Computed values

We ran r2SCAN ΔSCF on a nearest-neighbor Mg_Hf–Mg_Hf pair in monoclinic HfO2 in P2_1/c (charge -2, atom: Mg with 7 O at 2.02 to 2.33 Å, part of the defect) (remark: such values missed their lab check, which had only other elements; the frozen core may make Mg's shifts 10 to 20% too large) and found that its core-level Mg 2p binding-energy shift (relative to Mg on Hf's site at charge -2) is 0.27 eV, its initial-state part of the Mg 2p shift (relative to Mg on Hf's site at charge -2) is 0.27 eV and its final-state (screening) part of the Mg 2p shift (relative to Mg on Hf's site at charge -2) is 0.00 eV.